formula  space group  system  method  remark  result
Hf₂Zr₂VSe₁₀  C2/m  -  r2SCAN+D3(BJ)  -  near-Fermi-level density of states (DOS, window half-width ≈ 0.4 eV) 0.264 states/eV per atom; near-EF spin polarization 52.35 %; highest spin magnetic moment among all atomic sites 1.474 μ_B
Zr₅Te₄  I4/m  Se-on-Te substitution, 1 in 12  PBEsol  -  near-Fermi-level density of states (DOS, window half-width ≈ 0.4 eV) 0.650 states/eV per atom
PtIn₅  I4/mcm  (100) slab, 3.5 Å film  r2SCAN  -  average nearest-neighbour interatomic distance 2.780 Å; film thickness t from the outermost nuclear positions 1.995 Å; shortest interatomic distance 2.747 Å
PdAu₄Ag₄  I4/mmm  (100) slab, 8.6 Å film  r2SCAN+SOC  doubtful  near-Fermi-level density of states (DOS, window half-width ≈ 0.2 eV) 0.352 states/eV per atom
ordered In₀.₄Al₀.₆P  C2  (100) slab, 4.4 Å film  HSEsol  -  ionisation energy 5.17 eV
Sr₂Ni₂As₂N  C2/m  (010) slab, 5.9 Å film  HSE06  doubtful: it includes the strain energy of another functional's geometry  surface energy per unit area 0.96 J/m2
Ti₆Pb₂O  P-3m1  Mn-on-Pb substitution, 1 in 6  r2SCAN  -  near-Fermi-level density of states (DOS, window half-width ≈ 0.4 eV) 0.872 states/eV per atom; near-EF spin polarization 5.08 %; total magnetic moment per cell 2.399 μ_B; highest spin magnetic moment among all atomic sites 3.838 μ_B
LiBaAlF₆  P312  (11-20) slab, 5.1 Å film  r2SCAN  -  surface energy per unit area 0.57 J/m2
ordered Ba₁.₅Sr₂.₅CaZn  Imm2  -  MS-B86bl  -  near-Fermi-level density of states (DOS, window half-width ≈ 0.4 eV) 1.130 states/eV per atom
IrCoPbO₆  P312  neutral Co self-interstitial, 27-atom cell  HISS  -  total magnetic moment per cell 5 μ_B; highest spin magnetic moment among all atomic sites 0.944 μ_B
Sr₂Fe₃O₃S₂  Pbam  N-on-S substitution, 1 in 8  HSE06  -  near-Fermi-level density of states (DOS, window half-width ≈ 0.4 eV) 0.000 states/eV per atom; total magnetic moment per cell 49 μ_B; highest spin magnetic moment among all atomic sites 3.701 μ_B
MgSc₃In₂  -  thin (110)-oriented layer, about 8 Å thick, with Al for the outermost In  vdW-DF3-opt2  -  workfunction 4.01 eV